Computed values

compound; space group; system; experiment; functional; result
tantalum monoarsenide; P-62m, no. 189; -; -; r²SCAN; "ρ 10.68 g/cm³; average nearest-neighbor distance 2.521 angstrom; lattice parameter a 6.465 angstrom; cell parameter along the c axis 3.298 angstrom; mean distance d_avg of the 5 nearest atoms from the As site 2.577 angstrom"
HfNbSn2S4Se4; P-1, no. 2; -; -; r²SCAN+D3(BJ); "ρ 5.493 g/cm³; average nearest-neighbor distance 2.557 angstrom; lattice parameter a 7.062 angstrom; lattice constant b 7.126 angstrom; cell parameter along the c axis 7.332 angstrom; average distance d_avg from Hf to the 6 nearest atoms 2.623 angstrom"
BaLaNi2Bi2; P-3m1; -; -; r²SCAN; "ρ 8.197 g/cm³; average nearest-neighbor distance 2.884 angstrom; lattice parameter a 4.510 angstrom; cell parameter along the c axis 9.335 angstrom; mean distance d_avg of the 3 nearest atoms from the Bi site 2.614 angstrom"
Ga3PAsSb; Cm, no. 8; -; -; r²SCAN; "ρ 5.095 g/cm³; average nearest-neighbor distance 2.429 angstrom; lattice parameter a 13.47 angstrom; lattice constant b 4.065 angstrom; cell parameter along the c axis 5.747 angstrom; lattice angle β of the conventional cell 115.2 deg"
ZnBeSi2As4; I-4; -; -; r²SCAN; "ρ 4.427 g/cm³; average nearest-neighbor distance 2.319 angstrom; lattice parameter a 5.464 angstrom; cell parameter along the c axis 10.81 angstrom; mean distance d_avg of the 4 nearest atoms from the Zn site 2.424 angstrom"
La2Mn2O3Te2; Immm, no. 71; -; -; HSE; "ρ 6.331 g/cm³; average nearest-neighbor distance 2.422 angstrom; lattice parameter a 4.176 angstrom; cell parameter along the c axis 20.78 angstrom; mean distance d_avg of the 4 nearest atoms from the Te site 2.982 angstrom"
AuSbO4; C2/c, no. 15; -; -; r²SCAN; "ρ 6.389 g/cm³; average nearest-neighbor distance 1.961 angstrom; lattice parameter a 8.677 angstrom; lattice constant b 7.053 angstrom; cell parameter along the c axis 6.515 angstrom; lattice angle β of the conventional cell 93.79 deg"
Ba2Ca2SiGeTe8; Pm, no. 6; -; -; HSE; "ρ 4.923 g/cm³; average nearest-neighbor distance 2.748 angstrom; lattice parameter a 7.453 angstrom; lattice constant b 7.628 angstrom; cell parameter along the c axis 9.166 angstrom; lattice angle β of the conventional cell 107.1 deg"
copper(I) tetracyanoborate; P-43m, no. 215; -0.8% (001) biaxial strain; unstrained CuBC4N4 (P-43m): density = 1.94 g/cm³ (experimental density, not X-ray); r²SCAN; "ρ 1.901 g/cm³; average nearest-neighbor distance 1.273 angstrom; shortest C–neighbor distance in the first coordination shell 1.152 angstrom; distance from C to its farthest first-shell neighbor 1.152 angstrom; lattice strain Δd/d0 of the (001) planes 1.394 %"
MgCuInTe2S; Cm, no. 8; -; -; r²SCAN; "ρ 4.852 g/cm³; average nearest-neighbor distance 2.477 angstrom; lattice parameter a 14.18 angstrom; lattice constant b 4.298 angstrom; cell parameter along the c axis 6.052 angstrom; lattice angle β of the conventional cell 114.6 deg"
Ca2Al2S5; Ima2, no. 46; -; -; r²SCAN; "ρ 2.569 g/cm³; average nearest-neighbor distance 2.400 angstrom; lattice parameter a 16.80 angstrom; lattice constant b 6.914 angstrom; cell parameter along the c axis 6.552 angstrom; mean radius of the first coordination shell around the sulfur site 2.340 angstrom"
Nb6BiSb; Pm-3, no. 200; -; -; r²SCAN; "ρ 9.820 g/cm³; average nearest-neighbor distance 2.711 angstrom; lattice parameter a 5.316 angstrom; average distance d_avg from Sb to the 12 nearest atoms 2.964 angstrom; average distance d_avg from Bi to the 12 nearest atoms 2.979 angstrom"